| Crystal | Symmetry | System | Theory | Remark | Result | experiment |
|---|---|---|---|---|---|---|
| F on O's site in amorphous Ga2O3 | - | - | HISS | a learned potential made the glass; not checked against measurements | standard deviation over sites of the transition level (+1/-1) 0.22 eV | - |
| O vacancy in the vicinity of the a-SiO$_{2}$/a-Al$_{2}$O$_{3}$ interface | - | 2.6 Å deep in the a-Al$_{2}$O$_{3}$ layer measured from interface 1, bonded to 3 Al | HISS | one site in one model; one charge is only metastable; the glass itself may hold the carrier; the same calculation in HSE06 missed its lab check | transition level above valence band of amorphous Al2O3 (0/-1) 6.83 eV | - |
| copper | Fm-3m, No. 225 | - | r2SCAN | not checked against measurements | bulk ballistic conductance per area at 300 K (along [111]) 1.12 ×10¹⁵ S/m² | - |
| W | Im-3m | He migration by the interstitial mechanism | PBEsol + harmonic transition-state theory on rescaled r2SCAN geometries and vibrations | not checked against measurements; rough, as the barrier is comparable to kT; most of the impurity would be trapped at vacancies, so a measured diffusivity would be lower | log10 of the diffusivity in m²/s (100 °C) -8.1; log10 of the diffusivity in m²/s (400 °C) -7.7; log10 of the diffusivity in m²/s (800 °C) -7.5; activation energy of diffusion (Arrhenius slope at 400 °C) 0.07 eV; log10 of the diffusion prefactor D0 in m²/s (400 °C) -7.2 | - |
| the gas-phase abstraction RhF6 + H → RhF5 + HF | - | - | r2SCAN-D4 on a saddle from the learned potential OrbMol-v2 | not checked against measurements; DFT didn't confirm this saddle | transition-state electronic energy relative to the separated reactants (triplet path) 26.0 kJ/mol | - |
| Al$_{4}$Ca | I4/mmm, No. 139 | - | HSE06 | not checked against measurements | ballistic conductance per area (across the (001) plane) 0.243 ×10¹⁵ S/m²; ballistic conductance per area (across the (100) plane) 0.451 ×10¹⁵ S/m²; ballistic conductance per area (across the (110) plane) 0.453 ×10¹⁵ S/m²; ballistic conductance per area (across the (101) plane) 0.429 ×10¹⁵ S/m²; ballistic conductance per area (across the (111) plane) 0.441 ×10¹⁵ S/m²; ballistic conductance per area (mean over all planes) 0.389 ×10¹⁵ S/m² | - |
| bare α-Al2O3(1-102) | - | recoil ejection of Al from the surface, T = 0 K, cell area A = 1.22 nm², outward recoil ⊥ surface, Al bound to 5 substrate O atoms, height −0.41 Å relative to the topmost atom | PBEsol on r2SCAN geometries | not checked against measurements | frozen-atom removal energy (to take neutral Al far away with every atom frozen) 15.67 eV | - |
| α-cristobalite SiO$_{2}$(101) slab with a single-silanol surface coverage of 4.9 per nm² | - | ordered monolayer of the silanetriol C11H24O3Si (O-H* + R-Si(OH)3 → O-Si(OH)2R* + H2O, R = undec-10-enyl) | BEEF-vdW on rev-vdW-DF2 geometries | this kind of calculation missed its lab check; the silanes aren't cross-linked | packing density with the lowest energy per molecule (out of 2.45 and 4.9) 2.45 molecules/nm² | - |
| gas-phase ion-pair formation e⁻ + GaMe2(SiMe3) → GaMe(SiMe3)⁺ + CH3⁻ + e⁻ | - | - | r2SCAN-D4//ωB97X-D3(BJ) | not checked against measurements | thermochemical threshold energy at 0 K 8.54 eV | - |
| gas-phase dissociative ionization e⁻ + SbH2(NHMe) → SbH2 + NHMe⁺ (rearranged) + 2 e⁻ | - | - | r2SCAN-D4//ωB97X-D3(BJ) | not checked against measurements | thermochemical threshold energy at 0 K 8.27 eV | - |
| amorphous gallium zinc oxide with an atomic Ga:Zn ratio of 1:2 | - | Ga atom (with a share of the trapped electrons; neighbours O at 1.90, 2.01 and 2.06 Å; nearest metal Zn at 2.57 Å; 1.47 Å from the defect) at an O vacancy (charge 0; the missing O was bonded to 1 Ga and 2 Zn; nearest metals Ga at 1.5 Å, Zn at 1.6 Å, Zn at 2.0 Å, Ga at 3.1 Å and Zn at 3.6 Å) | r2SCAN ΔSCF | not checked against measurements; a learned potential made the glass | core-level Ga 2p binding-energy shift (relative to its element's mean in the defect-free film) -0.04 eV | - |
| Li$_{2}$Pd$_{3}$B | P4$_{3}$32, No. 212 | r2SCAN-relaxed structure | r2SCAN+SOC | - | mean Fermi velocity 3.59 ×10⁵ m/s | - |
| dissociation of adsorbed SiH$_{2}$ into adsorbed SiH and an adsorbed H atom on Si-terminated MnP-type RhSi(011) (axes b < a < c) | - | - | rev-vdW-DF2 | not checked against measurements | reaction energy (each species adsorbed separately) 0.03 eV | - |
| amorphous TiO2 with 4.1 OH per nm² | - | reaction O-H* + Ru(C6H6)(chd) → O-Ru(C6H6)(chd·H)* (Ru(C6H6)(chd) = (benzene)(1,3-cyclohexadiene)ruthenium), 1.46 nm² cell, gas at 10 Pa | transition-state theory on rev-vdW-DF2//r2SCAN+rVV10 | this method missed its lab check on sticking probabilities; a lower path may exist; one patch of a glass that a learned potential made | Arrhenius activation energy of the reaction from the adsorbed state (250 °C) 0.38 eV; log10 of the rate constant of the reaction from the adsorbed state in s⁻¹ (250 °C) 8.2; log10 of the reverse rate constant in s⁻¹ (250 °C) 7.3; log10 of the forward rate per site in s⁻¹, ignoring the reverse reaction (250 °C) 2.6 | - |
| unsupported (101) nanosheet comprising 6 cationic layers of orthorhombic Pca21-ZrO$_{2}$ | - | polar direction c, 37 Å² surface cell with 1 H⁺ attached to the negative face and 1 OH⁻ to the positive face | HSE06 on r2SCAN+rVV10 geometries | not checked against measurements; sensitive to the arrangement of H | vacuum level at the polarization's positive face minus that at its negative face 0.03 eV; change in ionisation energy from the bare film (from the bulk band edge, mean of both faces) -0.33 eV | - |
| interstitial oxygen in amorphous indium gallium zinc oxide (In:Ga:Zn = 1:4:1) | - | at a site where it rests at charge 0 as a peroxide ion, with O bonded to Ga at 1.85 Å, and O bonded to Ga at 1.87 Å, Ga at 2.26 Å | DD-PBE0 | a learned potential made the glass; not checked against measurements, and a related check on crystals missed; a single hole may be bound too weakly; one site in one model; includes a lasting rearrangement of the glass; a lower form of another sort isn't counted | effective correlation energy U -1.16 eV | - |
| InGaZnO$_{4}$ (amorphous, low density, 4.75 g/cm³) | - | H on metal at interstitial H (charge -1) | r2SCAN | such values missed their lab check, which had only other elements; a learned potential made the glass; some sites aren't minima in HSE06; some sites include a lasting rearrangement of the glass; most sites probably have a lower form | size of the quadrupole coupling C_Q of ²H (mean over 32 sites) 0.061 MHz; size of the quadrupole coupling C_Q of ²H (lowest of 32 sites) 0.033 MHz; size of the quadrupole coupling C_Q of ²H (highest of 32 sites) 0.092 MHz; scatter (1σ) of the size of the quadrupole coupling C_Q of ²H (over 32 sites) 0.014 MHz; size of the quadrupole coupling C_Q of ²H (mean over the 8 sites where it's bonded to 1 Ga) 0.076 MHz; size of the quadrupole coupling C_Q of ²H (mean over the 3 sites where it's bonded to 1 Ga and 1 Zn) 0.062 MHz | - |
| Ru | P63/mmc | (2-1-10) surface, unreconstructed, terrace ending in a close pair of planes, vicinal to (10-10), lowest-energy edge termination in PBEsol, whose least coordinated atom is Ru with 7 neighbours | RPBE on rescaled PBEsol geometries | not checked against measurements | work function 4.24 eV | Ru (hexagonal close packed, P63/mmc): work function 4.71 eV |
| isolated neutral B–Tl atom pair | - | head-on impact, CM-frame energies, lowest electronic state obtained | scalar-relativistic CCSD(T) | not checked against measurements | distance of closest approach (at 300 eV) 0.650 Å; distance of closest approach (at 1000 eV) 0.4349 Å; distance of closest approach (at 3000 eV) 0.2838 Å | - |
| BCC Mo(110)/BCC Mo(110) contact with a cubic (B1) TiN(001) interlayer 2 atomic layers thick | - | lowest layer named first, shared in-plane supercell holding 7:5:7 surface cells, peak strain 2.6%, angle between close-packed rows across the lower interface 9°, across the upper 9° | LAK + Landauer transport | the same calculation in r2SCAN missed its lab check on sharp joins of pure metals; an idealized interface | specific resistance 1.60 fΩ m²; mean electron reflection probability 65.3 %; Landauer conductance per area 0.4072 ×10¹⁵ S/m² | - |
| layered hexagonal (held flat) Ga0.75Sc0.25N with B on 2.08% of the cation sites | - | stress-free, one quasi-random Ga35Sc12BN48 cell | PBEsol | not checked against measurements | lattice constant a 3.394 Å; lattice constant c 4.612 Å | - |
| Rh$_{3}$Pb$_{2}$S$_{2}$ | R-3m, No. 166 | r2SCAN-relaxed structure | HSE06 + Boltzmann transport with a constant relaxation time | the same calculation in r2SCAN missed its lab check on Hall coefficients for a constant mean free path | ordinary weak-field Hall coefficient at 295 K (negative if electron-like) (field along a) -1.73 ×10⁻¹⁰ m³/C; ordinary weak-field Hall coefficient at 295 K (negative if electron-like) (field along c) 0.788 ×10⁻¹⁰ m³/C; ordinary weak-field Hall coefficient at 295 K (negative if electron-like) (averaged over directions) -0.893 ×10⁻¹⁰ m³/C | - |
| amorphous In-Ga-Zn oxide (In:Ga:Zn = 2:1:1) | - | O atom (neighbours Ga at 1.86 Å (which has 5 O), Zn at 1.87 Å (4 O), In at 2.05 Å (5 O); 2.51 Å from the defect) at an O vacancy (charge +2; the missing O was bonded to 2 In and 2 Zn; nearest metals Zn at 2.2 Å, Zn at 2.4 Å, In at 2.5 Å, In at 2.7 Å and Ga at 2.9 Å), 1 eV broadening, energy scale calibrated to ZnO's measured peak | r2SCAN with a full core hole | not checked against measurements; a learned potential made the glass; includes a lasting rearrangement of the glass | peak cross-section of the O K-edge absorption (1st of 5 peaks) 0.82 Mb; peak cross-section of the O K-edge absorption (2nd of 5 peaks) 0.86 Mb; peak cross-section of the O K-edge absorption (3rd of 5 peaks) 0.56 Mb; peak cross-section of the O K-edge absorption (4th of 5 peaks) 0.59 Mb; peak cross-section of the O K-edge absorption (5th of 5 peaks) 0.54 Mb | - |
| gas-phase reaction GeCl3(dmp) → GeCl3 + dmp | - | dmp: 3-dimethylaminopropyl | CCSD(T)//PBE0-D3(BJ) | not checked against measurements | bond dissociation enthalpy at 298 K 343.6 kJ/mol | - |
| (001) nickel monosilicide surface | Pnma, No. 62 | outer planes as cut: Si/Si/Ni/Ni at depths of 0.0/0.9/1.5/2.2 Å, axes: 5.2 × 3.4 × 5.6 Å | optB88-vdW//rev-vdW-DF2 | not checked against measurements | surface energy (at mid-range chemical potentials) 1.96 J/m² | - |
| Σ3 [1-10] asymmetric tilt grain boundary with (11-1)/(-1-15) boundary planes in fcc Al | - | - | r2SCAN | - | radius of the largest interstitial hole, to the nearest nucleus 2.12 Å | - |
| gaseous HO2 | - | name: hydroperoxyl radical | ωB97X-D3(BJ) | - | zero-point energy 0.394 eV | - |
| BaIr$_{2}$In$_{9}$ | P6/mmm, No. 191 | r2SCAN-relaxed structure | PBEsol | - | ballistic conductance per area (across the (0001) plane) 0.203 ×10¹⁵ S/m²; ballistic conductance per area (across the (10-10) plane) 0.156 ×10¹⁵ S/m²; ballistic conductance per area (across the (11-20) plane) 0.156 ×10¹⁵ S/m²; ballistic conductance per area (across the (10-11) plane) 0.193 ×10¹⁵ S/m² | - |
| TS of the protolysis TaBr$_{5}$(g) + N$_{2}$H$_{4}$(g) → Ta(NH$_{2}$NH)Br$_{4}$(g) + HBr(g) | - | singlet PES, step 1/2 | ωB97X-D3(BJ) | - | magnitude of the imaginary frequency 44 cm-1; Br-H distance (additional bond between the two reactants) 2.17 Å; Br-H Mayer bond order (additional bond between the two reactants) 0.22; total Hirshfeld charge on the first reactant's atoms -0.37 e | - |
| amorphous oxide with a metal composition of In:Ga:Zn = 1:1:4 | - | Zn atom (bonded to 4 O at 1.93 to 2.01 Å) (the higher in coupling of 2 such), no defects, quench #1 | r2SCAN with semicore states | such values missed their lab check; a learned potential made the glass | quadrupole coupling C_Q of ⁶⁷Zn 18.0 MHz | - |
| Ir(111), with a quarter layer of O in fcc hollows (2×2) | - | C atom (bonded to O and Mo; one of 4 alike) of intact adsorbed Mo(CO)6, coverage 0.98 per nm² | r2SCAN ΔSCF on r2SCAN+rVV10 geometries | not checked against measurements; partly dissociated, with a bond stretched by over 18%; at best metastable, as a reacted form is lower; a bond of the surface opens | core-level C 1s binding-energy shift (relative to C bonded to O and Mo in gaseous hexacarbonylmolybdenum, after adding the adsorbate-free surface's work function) -1.55 eV; initial-state part of the C 1s shift (relative to C bonded to O and Mo in gaseous hexacarbonylmolybdenum, after adding the adsorbate-free surface's work function) 0.60 eV; final-state (screening) part of the C 1s shift (relative to C bonded to O and Mo in gaseous hexacarbonylmolybdenum, after adding the adsorbate-free surface's work function) -2.15 eV | - |
| hydroxylated monoclinic HfO$_{2}$(001) slab carrying 7.6 bridging OH groups per square nanometer | - | band of the bend of OH bonded to two Hf (the 2nd highest in wavenumber of 5 such; one mode per cell) at the reacting site after the step O-H* + HfCl4 → O-HfCl3* + HCl, simulation cell of 1.1 nm² | PBEsol | not checked against measurements; the product may have lower forms; rough, from few k-points | infrared intensity (per cell, summed over both in-plane directions) 200 km/mol | - |